Calculated properties

ωB97X-D3(BJ) run on gaseous ZrF2(NMe2)2⁻, doublet, anion of: bis(dimethylamido)difluorozirconium (remark: the ion is at best metastable) finished: Hirshfeld charge on the Zr atom = 0.44 e, Hirshfeld charge on each F atom = -0.33 e, Hirshfeld charge on each dimethylamido ligand = -0.39 e, Hirshfeld spin population on the Zr atom = 0.90, Hirshfeld spin population on each F atom = 0.01, Hirshfeld spin population on each dimethylamido ligand = 0.04
ωB97X-D3(BJ) run on gaseous ZrH3(SH), name: trihydrido(sulfanyl)zirconium finished: Hirshfeld charge on the Zr atom = 0.65 e, Hirshfeld charge on each lone H on the central Zr = -0.18 e, Hirshfeld charge on the sulfanyl ligand = -0.11 e
ωB97X-D3(BJ) run on gaseous ZrEtCl3⁻, doublet, anion of: trichloro(ethyl)zirconium finished: Hirshfeld charge on the Zr atom = 0.37 e, Hirshfeld charge on the ethyl ligand = -0.34 e, least positive Hirshfeld charge on one Cl atom = -0.36 e, most positive Hirshfeld charge on one Cl atom = -0.34 e, Hirshfeld spin population on the Zr atom = 0.84, Hirshfeld spin population on the ethyl ligand = 0.04
ωB97X-D3(BJ) run on gaseous Zr(CF3)(OMe)3⁻, doublet, anion of: trimethoxo(trifluoromethyl)zirconium finished: Hirshfeld charge on the Zr atom = 0.51 e, Hirshfeld charge on the trifluoromethyl ligand = -0.47 e, Hirshfeld charge on each methoxo ligand = -0.34 e, Hirshfeld spin population on the Zr atom = 0.85, Hirshfeld spin population on the trifluoromethyl ligand = 0.05, Hirshfeld spin population on each methoxo ligand = 0.03